Q: What does TM give for a (10$\bar{1}$1)-oriented film of Au3 Ba4 (about 9 Å thick)?
A: The density of states within about 0.2 eV of the Fermi level is 0.997 states/eV per atom.

Task: estimate the optB88-vdW result for the (0001) face of rhombohedral Ba1 Pb3 (R$\bar{3}$m, #166) (14.2 Å film).
Answer: density of states within about 0.2 eV of the Fermi level 0.527 states/eV per atom